K3NaS8U3 (space group R-3m); r²SCAN+rVV10; electron mass (in the ab plane) 3.0 m_e